{"compound": "low-cristobalite SiO2(101) (single-silanol coverage: 4.9 nm⁻²)", "system": "band of the C-C stretch of CH bonded to two C and Ru (mixed with the bend of CH bonded to two C and Ru; the lower in wavenumber of 2 such; 2 modes per cell) at the reacting site after the step O-H* + Ru(EtCp)(dmpd) → O-Ru(EtCp)* + Hdmpd (dmpd = 2,4-dimethylpentadienyl), supercell cross-section 1.6 nm²", "method": "rev-vdW-DF2", "remark": "such values missed their lab check in r2SCAN+rVV10; the product may have lower forms", "ω_harm (intensity-weighted mean) [1/cm]": 1353}
{"compound": "Si(110) with 100% of its topmost atoms present as Si–H (one H each)", "system": "band of the antisymmetric Hf-Cl stretch of Cl bonded to Hf (2 modes per cell) at the reacting site after the step Si-H* + HfCl4 → Si-HfCl3* + HCl, supercell cross-section 1.3 nm²", "method": "rev-vdW-DF2", "remark": "the product may have lower forms", "ω_harm (intensity-weighted mean) [1/cm]": 384}